{"compound": "monoclinic BiIrO4", "space_group": "P21/c, monoclinic", "system": "double counting: following, kelvin: 600", "method": "r2SCAN+DMFT at 600 K", "magnetic-ion character at the poorer band edge in DMFT, set to 0 if gapless or if a wide band determines the gap [%]": 0.00}
{"compound": "hexagonal Sc6FeTe2", "space_group": "P-62m, hexagonal", "system": "double counting: fixed, kelvin: 600", "method": "r2SCAN+DMFT at 600 K with a fixed double counting", "magnetic-ion character at the poorer band edge in DMFT, set to 0 if gapless or if a wide band determines the gap [%]": 0.00}
{"compound": "triclinic CuNbO3F", "space_group": "P-1, triclinic", "system": "double counting: following, kelvin: 600", "method": "r2SCAN+DMFT at 600 K", "magnetic-ion character at the poorer band edge in DMFT, set to 0 if gapless or if a wide band determines the gap [%]": 41}
{"compound": "monoclinic Co5Ga", "space_group": "C2/m, monoclinic", "system": "double counting: fixed, kelvin: 300", "method": "r2SCAN+DMFT at 300 K with a fixed double counting", "magnetic-ion character at the poorer band edge in DMFT, set to 0 if gapless or if a wide band determines the gap [%]": 0.00}
{"compound": "Hf2Re3Mn", "space_group": "P63/mmc", "system": "double counting: fixed, kelvin: 600", "method": "r2SCAN+DMFT at 600 K with a fixed double counting", "magnetic-ion character at the poorer band edge in DMFT, set to 0 if gapless or if a wide band determines the gap [%]": 0.00}
{"compound": "NiIrGa", "space_group": "C2/m", "system": "double counting: fixed, kelvin: 600", "method": "r2SCAN+DMFT at 600 K with a fixed double counting", "magnetic-ion character at the poorer band edge in DMFT, set to 0 if gapless or if a wide band determines the gap [%]": 0.00}
{"compound": "orthorhombic nickel tellurite", "space_group": "Pnma, orthorhombic", "system": "double counting: following, kelvin: 600", "method": "r2SCAN+DMFT at 600 K", "magnetic-ion character at the poorer band edge in DMFT, set to 0 if gapless or if a wide band determines the gap [%]": 30}
{"compound": "hexagonal Fe6Ge2B", "space_group": "P-62m, hexagonal", "system": "double counting: fixed, kelvin: 600", "method": "r2SCAN+DMFT at 600 K with a fixed double counting", "magnetic-ion character at the poorer band edge in DMFT, set to 0 if gapless or if a wide band determines the gap [%]": 0.00}
{"compound": "Ca3Ni2O7", "space_group": "Cmc21", "system": "double counting: following, kelvin: 600", "method": "r2SCAN+DMFT at 600 K", "magnetic-ion character at the poorer band edge in DMFT, set to 0 if gapless or if a wide band determines the gap [%]": 0.00}
{"compound": "Sr2Ir3O8", "space_group": "C2/m", "system": "double counting: following, kelvin: 600", "method": "r2SCAN+DMFT at 600 K", "magnetic-ion character at the poorer band edge in DMFT, set to 0 if gapless or if a wide band determines the gap [%]": 0.00}
{"compound": "cubic GdNi7O12", "space_group": "Im-3, cubic", "system": "double counting: following, kelvin: 600", "method": "r2SCAN+DMFT at 600 K", "magnetic-ion character at the poorer band edge in DMFT, set to 0 if gapless or if a wide band determines the gap [%]": 0.00}
{"compound": "Fe6Ga2B", "space_group": "P-62m", "system": "double counting: fixed, kelvin: 600", "method": "r2SCAN+DMFT at 600 K with a fixed double counting", "magnetic-ion character at the poorer band edge in DMFT, set to 0 if gapless or if a wide band determines the gap [%]": 0.00}
{"compound": "perovskite SrIrO3", "system": "double counting: following, kelvin: 600", "method": "r2SCAN+DMFT at 600 K", "magnetic-ion character at the poorer band edge in DMFT, set to 0 if gapless or if a wide band determines the gap [%]": 0.00}
{"compound": "tetragonal FeNiPt2", "space_group": "P4/mmm, tetragonal", "system": "double counting: fixed, kelvin: 600", "method": "r2SCAN+DMFT at 600 K with a fixed double counting", "magnetic-ion character at the poorer band edge in DMFT, set to 0 if gapless or if a wide band determines the gap [%]": 0.00}
{"compound": "hexagonal HfMnGe", "space_group": "P-62m, hexagonal", "system": "double counting: fixed, kelvin: 600", "method": "r2SCAN+DMFT at 600 K with a fixed double counting", "magnetic-ion character at the poorer band edge in DMFT, set to 0 if gapless or if a wide band determines the gap [%]": 0.00}
{"compound": "pyrochlore Lu2Ru2O7", "system": "double counting: following, kelvin: 600", "method": "r2SCAN+DMFT at 600 K", "magnetic-ion character at the poorer band edge in DMFT, set to 0 if gapless or if a wide band determines the gap [%]": 0.00}
{"compound": "monoclinic CuV5O12", "space_group": "C2, monoclinic", "system": "double counting: fixed, kelvin: 600", "method": "r2SCAN+DMFT at 600 K with a fixed double counting", "magnetic-ion character at the poorer band edge in DMFT, set to 0 if gapless or if a wide band determines the gap [%]": 0.00}
{"compound": "hexagonal WCo7", "space_group": "P-6m2, hexagonal", "system": "double counting: fixed, kelvin: 600", "method": "r2SCAN+DMFT at 600 K with a fixed double counting", "magnetic-ion character at the poorer band edge in DMFT, set to 0 if gapless or if a wide band determines the gap [%]": 0.00}
{"compound": "monoclinic hexavanadium tridecaoxide", "space_group": "C2/m, monoclinic", "system": "double counting: following, kelvin: 600", "method": "r2SCAN+DMFT at 600 K", "magnetic-ion character at the poorer band edge in DMFT, set to 0 if gapless or if a wide band determines the gap [%]": 0.00}
{"compound": "Heusler Co2FeGe", "space_group": "Fm-3m", "system": "double counting: fixed, kelvin: 600", "method": "r2SCAN+DMFT at 600 K with a fixed double counting", "magnetic-ion character at the poorer band edge in DMFT, set to 0 if gapless or if a wide band determines the gap [%]": 0.00}
{"compound": "cubic perovskite strontium ferrate(IV)", "space_group": "Pm-3m, cubic", "system": "double counting: fixed, kelvin: 600", "method": "r2SCAN+DMFT at 600 K with a fixed double counting", "magnetic-ion character at the poorer band edge in DMFT, set to 0 if gapless or if a wide band determines the gap [%]": 0.00}
{"compound": "rhombohedral CsFe4As2", "space_group": "R-3m, rhombohedral", "system": "double counting: fixed, kelvin: 600", "method": "r2SCAN+DMFT at 600 K with a fixed double counting", "magnetic-ion character at the poorer band edge in DMFT, set to 0 if gapless or if a wide band determines the gap [%]": 0.00}
{"compound": "Nb2Co3Ga", "space_group": "P63/mmc", "system": "double counting: fixed, kelvin: 600", "method": "r2SCAN+DMFT at 600 K with a fixed double counting", "magnetic-ion character at the poorer band edge in DMFT, set to 0 if gapless or if a wide band determines the gap [%]": 0.00}
{"compound": "orthorhombic MnFe14Si", "space_group": "Cmmm, orthorhombic", "system": "double counting: fixed, kelvin: 600", "method": "r2SCAN+DMFT at 600 K with a fixed double counting", "magnetic-ion character at the poorer band edge in DMFT, set to 0 if gapless or if a wide band determines the gap [%]": 0.00}
{"compound": "Mn2Ru3Al4", "space_group": "P-3m1", "system": "double counting: fixed, kelvin: 600", "method": "r2SCAN+DMFT at 600 K with a fixed double counting", "magnetic-ion character at the poorer band edge in DMFT, set to 0 if gapless or if a wide band determines the gap [%]": 0.00}
{"compound": "C38-type manganese aluminum germanide", "system": "double counting: fixed, kelvin: 600", "method": "r2SCAN+DMFT at 600 K with a fixed double counting", "magnetic-ion character at the poorer band edge in DMFT, set to 0 if gapless or if a wide band determines the gap [%]": 0.00}
{"compound": "rhombohedral MnFe6Co", "space_group": "R-3m, rhombohedral", "system": "double counting: fixed, kelvin: 600", "method": "r2SCAN+DMFT at 600 K with a fixed double counting", "magnetic-ion character at the poorer band edge in DMFT, set to 0 if gapless or if a wide band determines the gap [%]": 0.00}
{"compound": "rhombohedral Fe3Ga2", "space_group": "R-3m, rhombohedral", "system": "double counting: fixed, kelvin: 600", "method": "r2SCAN+DMFT at 600 K with a fixed double counting", "magnetic-ion character at the poorer band edge in DMFT, set to 0 if gapless or if a wide band determines the gap [%]": 0.00}
{"compound": "orthorhombic FeCo2B", "space_group": "Pnma, orthorhombic", "system": "double counting: fixed, kelvin: 600", "method": "r2SCAN+DMFT at 600 K with a fixed double counting", "magnetic-ion character at the poorer band edge in DMFT, set to 0 if gapless or if a wide band determines the gap [%]": 0.00}
{"compound": "hexagonal TiAuAl", "space_group": "P63/mmc, hexagonal", "system": "double counting: fixed, kelvin: 600", "method": "r2SCAN+DMFT at 600 K with a fixed double counting", "magnetic-ion character at the poorer band edge in DMFT, set to 0 if gapless or if a wide band determines the gap [%]": 0.00}
{"compound": "NbMnP", "space_group": "Pnma", "system": "double counting: fixed, kelvin: 600", "method": "r2SCAN+DMFT at 600 K with a fixed double counting", "magnetic-ion character at the poorer band edge in DMFT, set to 0 if gapless or if a wide band determines the gap [%]": 0.00}
{"compound": "orthorhombic MnFeCo6", "space_group": "Amm2, orthorhombic", "system": "double counting: fixed, kelvin: 600", "method": "r2SCAN+DMFT at 600 K with a fixed double counting", "magnetic-ion character at the poorer band edge in DMFT, set to 0 if gapless or if a wide band determines the gap [%]": 0.00}